Formula & Symmetry & Case & Theory & ΔV/V$_{0}$ [%] \\
\hline
tetragonal TaVS$_{5}$ & I4mm, no. 107 & under 3 GPa pressure & GGA-PBEsol & -5.380 \\
hexagonal In$_{2}$SbF & P$\bar{6}$m2, no. 187 & under 1 GPa pressure & rev-vdW-DF2 & -3.746 \\
trigonal Na$_{2}$CoGaO$_{4}$ & P$\bar{3}$m1, no. 164 & under 20 GPa pressure & GGA-PBE & -11.38 \\
hexagonal Gd$_{2}$Au$_{2}$GaP & P$\bar{6}$m2, no. 187 & under 2 GPa pressure & GGA-PBEsol & -2.121 \\